According to r²SCAN+rVV10, Tl6SeI4 [P4/mnc] has an energy of formation of -0.66 eV per atom. Experiment gives Tl6SeI4 (P4/mnc) a formation enthalpy of -609.7 kJ/mol (298 K, EMF). According to r²SCAN+U, FeO(OH) [P212121] has an energy of formation of -1.35 eV per atom. In experiments on FeO(OH) (goethite (α), Pnma), the formation enthalpy is -1.449 eV/atom (298 K). According to DFT-r2SCAN, MoCrB4 [R-3m] has an energy of formation of -0.33 eV per atom. At the DFT-PBE level, LaMgCo4 [F-43m] shows an energy of formation of -0.01 eV per atom. According to DFT-PBE, AlO2H [Pnnm] has an energy of formation of -2.23 eV per atom. Measurements on Al2O3(H2O) (boehmite, Cmcm) find a formation enthalpy of -1974.8 kJ/mol, or -2.5584 eV/atom (298 K). According to DFT-r2SCAN, AlVF6 [R-3] has an energy of formation of -3.57 eV per atom. According to r²SCAN+rVV10, α-B2O3 [P3121] (no spin) has an energy of formation of -2.58 eV per atom. As measured, B2O3 (hexagonal, P3121) has a formation enthalpy of -1272.8 kJ/mol, or -2.6383 eV/atom (298 K). According to r²SCAN+rVV10, AgInSnSe4 [Imma] has an energy of formation of -0.48 eV per atom. At the DFT-r2SCAN level, Li5Ni2H13 [P4/mmm] shows an energy of formation of -0.17 eV per atom. According to DFT-PBE, Y2MgPd2 [P4/mbm] has an energy of formation of -0.78 eV per atom. At the r²SCAN+rVV10 level, KSr2LaTe4 [P21/m] shows an energy of formation of -1.84 eV per atom. According to DFT-r2SCAN, ZnGeN2 [Pmc21] has an energy of formation of -0.31 eV per atom. At the DFT-r2SCAN level, V2SnSb3 [Cmcm] shows an energy of formation of -0.11 eV per atom. At the r²SCAN+U level, Ac2AlTiO6 [I4/mmm] shows an energy of formation of -3.62 eV per atom. According to r²SCAN+D4, ordered AuTe0.5S0.5 [Cm] has an energy of formation of -0.08 eV per atom. At the r²SCAN+rVV10 level, PtBrCl [Pmn21] shows an energy of formation of -0.38 eV per atom. At the r²SCAN+U level, KScV3O5 [P2/m] shows an energy of formation of -2.50 eV per atom. According to DFT-r2SCAN, RbBa2Ta3O10 [Amm2] has an energy of formation of -3.15 eV per atom. According to r²SCAN+U, akimotoite (MgSiO3) has an energy of formation of -3.05 eV per atom. When MgSiO3 (R-3) is measured, the formation enthalpy is -1490 kJ/mol (ilmenite, 298 K). According to r²SCAN+rVV10, CdSi4P4Cl2 [P-3m1] has an energy of formation of -0.49 eV per atom. At the DFT-r2SCAN level, Tl2S [P-3m1] shows an energy of formation of -0.43 eV per atom. Measurements on Tl2S (R-3) find a formation enthalpy of -22.7 kcal/mol (298 K). At the r²SCANh level, Ra2TeF2 [P-3m1] shows an energy of formation of -3.23 eV per atom. At the r²SCAN+rVV10 level, Nb4O5Cl8 [P2] shows an energy of formation of -2.16 eV per atom. According to DFT-r2SCAN, A15 V3Si [Pm-3n] has an energy of formation of -0.51 eV per atom. In the lab, it shows a formation enthalpy of -150.7 kJ/mol (cubic). At the DFT-r2SCAN level, SrEuF4 [P4/mmm] shows an energy of formation of -4.16 eV per atom. According to r²SCAN+rVV10, LiCuPd2Cl6 [P-1] has an energy of formation of -0.94 eV per atom. At the DFT-r2SCAN level, Nb2Be3Al [R-3m] shows an energy of formation of -0.30 eV per atom. According to DFT-PBE, KMn3O6 [Cmcm] has an energy of formation of -1.78 eV per atom. According to DFT-r2SCAN, LiB [Fd-3m] has an energy of formation of 0.18 eV per atom. At the DFT-r2SCAN level, Si3B3N7 [R3] shows an energy of formation of -0.97 eV per atom. According to DFT-r2SCAN, LiBa2ReN4 [P21/m] has an energy of formation of -1.00 eV per atom. At the DFT-r2SCAN level, Y3Os [Pnma] shows an energy of formation of -0.24 eV per atom.